First-principles data

At the PET-OMat-S (machine-learned potential) level, CuTaGe in I4/mmm shows an enthalpy of formation of -0.15 eV per atom.
At the r2SCAN meta-GGA level, Tl4Pt2S2TeSe in Cm (on the lattice of Cs4Pt2S2TeSe) shows a calculated minimum direct energy gap of 0.362 eV.
At the GGA-PBEsol level, LuCoH6 in R-3m (+2.25% biaxial strain in the (0001) plane) shows a total energy per atom referenced to zero strain of 4.552 meV/atom and a direction-averaged in-plane stress σ_ip (positive for tension) of 4.676 GPa.
At the GGA-PBEsol level, TaNb2W3C3 in P3m1 shows a density of states within about 0.2 eV of the Fermi energy of 0.351 states/eV per atom, a Hill-averaged shear modulus G_H of 164.5 GPa, a Young's modulus (Voigt–Reuss–Hill average) of 414.5 GPa, an elastic modulus C11 of 526.2 GPa, an elastic modulus C12 of 139.7 GPa and an elastic modulus C13 of 182.9 GPa.